formula, symmetry, system, functional, length of the most stretched Al–Al bond at 0% compressive strain [Å], length of the most stretched Al–Al bond at 0.8% compressive strain [Å], length of the most stretched Al–Al bond at 2% compressive strain [Å], length of the most stretched Al–Al bond at 4% compressive strain [Å], length of the most stretched Al–Al bond at 6% compressive strain [Å], length of the most stretched Al–Al bond at 8% compressive strain [Å]
Al, Fm-3m, "in compression along [111], other stresses relaxed", r²SCAN, 2.820, 2.827, 2.837, 2.857, 2.881, 2.906